formula, case, functional, remark, core-level Mg 2p binding-energy shift (relative to the perfect crystal) [eV], initial-state part of the Mg 2p shift (relative to the perfect crystal) [eV], final-state (screening) part of the Mg 2p shift (relative to the perfect crystal) [eV]
rock salt magnesium oxide, "magnesium–oxygen divacancy, charge 0, atom: Mg with 6 O at 1.98 to 2.12 Å, 4.2 Å from the defect", r²SCAN ΔSCF, "such values missed their lab check, which had only other elements; the frozen core may make Mg's shifts 10 to 20% too large", -0.45, -0.44, -0.01